* β-Si3N4 (space group P63/m), Al on Si's site next to Mg on Si's site, charge 0, spin 1/2, about C1 symmetry, nucleus: N with 2 Si at 1.65 to 1.66 Å and 1 Mg at 1.91 Å, 3.11 Å from the atom with the most spin: r²SCAN on HSE06 geometries CQ(¹⁴N) 1.17 MHz, site spin magnetisation (Voronoi-cell integration) 0.067 electrons
* wurtzite aluminum nitride (space group P6_3mc), yttrium–vacancy complex (Y_Al–V_Al), charge -1, spin 1, about Cs symmetry, nucleus: N with 2 Al at 1.78 to 1.79 Å and 1 Y at 2.10 Å, 3.16 Å from the atom with the most spin: PBEsol on HSE06 geometries (remark: the sign means little, as η is near 1) CQ(¹⁴N) 2.92 MHz
* h-BN (space group P63/mmc), N on B's site next to interstitial H, at the measured lattice, charge -2, spin 1/2, about C1 symmetry, nucleus: N with 3 B at 1.43 to 1.47 Å, 3.06 Å from the atom with the most spin: HSE06 (remark: the sign means little, as η is near 1) CQ(¹⁴N) 0.25 MHz, asymmetry parameter η 0.94